Calculated properties

α-cristobalite SiO2(101) at a single-silanol coverage of 4.9 groups/nm², etch step (*O)SnF3 + HF(g) → *OH + SnF4(g) (HF breaking the last Sn-O back bond; once the site has reacted with 2 HF; Sn in place of the reacting Si atom; the site also has a dative bond to *OH), 1.63 nm² cell
functional: transition-state theory on RPBE//r2SCAN+rVV10
remark: r2SCAN+rVV10 missed its lab check on barriers; this method's largest rise lies between other states
log10(r/s⁻¹) for barrier crossing per vacant site from the gas at 1 Torr and 25 °C: -5.4
log10(r/s⁻¹) for barrier crossing per vacant site from the gas at 1 Torr and 250 °C: -2.1
log10(r/s⁻¹) for barrier crossing per vacant site from the gas at 1 Torr and 600 °C: -0.3
log10 of the forward rate constant (s⁻¹) at 25 °C, starting from the adsorbed reactant: -0.9
log10 of the forward rate constant (s⁻¹) at 250 °C, starting from the adsorbed reactant: 4.8
log10 of the forward rate constant (s⁻¹) at 600 °C, starting from the adsorbed reactant: 7.9

Si(100)-2×1 with the dangling bond of every dimer atom saturated by one Cl, etch step (*Si)2(*SiCl)CCl + HCl(g) → (*Si)2CHCl + *SiCl2 (HCl breaking the C-Si dimer bond; C in place of the reacting Si atom), 1.18 nm² cell
functional: transition-state theory on HSE06-D3(BJ)//r2SCAN+rVV10
remark: r2SCAN+rVV10 missed its lab check on barriers; a lower path may exist
log10(r/s⁻¹) for barrier crossing per vacant site from the gas at 1 Torr and 25 °C: -25.5
log10(r/s⁻¹) for barrier crossing per vacant site from the gas at 1 Torr and 250 °C: -13.2
log10(r/s⁻¹) for barrier crossing per vacant site from the gas at 1 Torr and 600 °C: -6.5
log10 of the forward rate constant (s⁻¹) at 25 °C, starting from the adsorbed reactant: -19.3
log10 of the forward rate constant (s⁻¹) at 250 °C, starting from the adsorbed reactant: -6.2